formula  space group  method  density of electronic states at ε<sub>F</sub> [per eV per atom]
NiPt<sub>2</sub>Sn<sub>4</sub>  R-3m  r²SCAN  0.32
V4FeNi15  P4/mmm  r²SCAN  0.86
Ni2FeSi  P4/mmm  r²SCAN  0.35
ScMg<sub>2</sub>Au  P4mm  r²SCAN  0.41